RbYTe2 in P63/mmc | HSE06 with spin-orbit coupling where it matters, at 300 K | electron density-of-states effective mass (HSE06) 1.32 m_0
GaBF4 in I-42m | HSE06 with spin-orbit coupling where it matters, at 300 K | electron density-of-states effective mass (HSE06) 2.24 m_0
Ag3Sn2Ge3P6 in I-43m, carriers: electrons | HSE06 with spin-orbit coupling where it matters, at 300 K | electron density-of-states effective mass (HSE06) 0.77 m_0
Si6As8Se3 in P3m1 | HSE06 with spin-orbit coupling where it matters, at 300 K | electron density-of-states effective mass (HSE06) 0.41 m_0
ZnInON in Pca21 | HSE06 hybrid DFT | electron density-of-states effective mass (HSE06) 0.15 m_0 | electron Fermi-surface complexity factor calculated with the HSE06 hybrid functional 0.9 | minimum eigenvalue of the electron effective mass tensor at the HSE06 level 0.14 m_0 | maximum eigenvalue of the electron effective mass tensor at the HSE06 level 0.16 m_0 | assured n-type complexity factor calculated with the HSE06 hybrid functional 0.9 | assured electron DOS mass mde calculated with the HSE06 hybrid functional 0.15 m_0
GeSe in Pbam, carriers: electrons | HSE06 with spin-orbit coupling where it matters, at 300 K | electron density-of-states effective mass (HSE06) 0.62 m_0
LiGaGeO4 in P4122 | HSE06 hybrid DFT | electron density-of-states effective mass (HSE06) 0.34 m_0 | electron Fermi-surface complexity factor calculated with the HSE06 hybrid functional 1 | minimum eigenvalue of the electron effective mass tensor at the HSE06 level 0.34 m_0 | maximum eigenvalue of the electron effective mass tensor at the HSE06 level 0.35 m_0 | HSE06 minimum direct CB1–CB2 splitting near the CBM 2.18 eV | assured n-type complexity factor calculated with the HSE06 hybrid functional 1
Ca16Zr6TiSn9N32 in C2/m, carriers: electrons | HSE06 with spin-orbit coupling where it matters, at 300 K | electron density-of-states effective mass (HSE06) 1.07 m_0